Simulation summary

beta-Si3N4, Hf dopant on a Si site (Hf_Si), charge -1, spin 1/2, about Cs symmetry, nucleus: Si with 4 N at 1.72 to 1.74 Å, 4.6 Å from the atom with the most spin | DD-PBE0 on HSE06 geometries (remark: the isotropic part lacks core polarization) | isotropic HFCC of ²⁹Si: -65.4 MHz | silicon-29 dipolar hyperfine coupling constant (A∥ − A_iso)/2: -3.76 MHz
Si, O–C defect pair (O_i–C_i), charge +1, spin 1/2, about Cs symmetry, nucleus: Si with 4 Si at 2.32 to 2.36 Å, 3.38 Å from the atom with the most spin, mean of 2 alike | r2SCAN on HSE06 geometries (remark: sensitive to the k-mesh; rough, as it's sensitive to the k-mesh; the isotropic part lacks core polarization) | isotropic HFCC of ²⁹Si: -46.4 MHz | silicon-29 dipolar hyperfine coupling constant (A∥ − A_iso)/2: -5.33 MHz